m-ZrO₂, interstitial H atom, charge 0, spin 1/2, about C1 symmetry, nucleus: Zr with 7 O at 2.08 to 2.26 Å, 3.24 Å from the atom with the most spin; DD-PBE0 on HSE06 geometries (remark: hardly checked against measurements for such a metal; this charge is never the stable one; the orbital term is left out, and may be large; the isotropic part lacks core polarization); ⁹¹Zr anisotropic hyperfine coupling constant b (A∥ = a + 2b) -5.95 MHz
ordered Hf₀.₅Zr₀.₅O₂ in Pc, F-for-O substitution, polar orthorhombic phase, Hf and Zr in alternate (001) planes, charge 0, spin 1/2, on the O site with 1 Hf and 2 Zr at a mean 2.11 Å, about C1 symmetry, nucleus: Zr with 6 O at 2.11 to 2.39 Å and 1 F at 2.20 Å, with the most spin; DD-PBE0 on HSE06 geometries (remark: hardly checked against measurements for such a metal; the orbital term is left out, and may be large; the isotropic part lacks core polarization); ⁹¹Zr anisotropic hyperfine coupling constant b (A∥ = a + 2b) -13.2 MHz